First-principles data

Compound & Symmetry & Case & Method & Remark & Shortest Co–Co bond length at peak stress among bonds present in the unstrained crystal [Å] & Longest Co–Co bond length at peak stress (bonds as defined in the unstrained crystal) [Å] \\
\hline
Co & Fm-3m & in tension along [100], other stresses relaxed & DFT (PBEsol) & past the first instability in PBEsol & 2.29 & 2.88 \\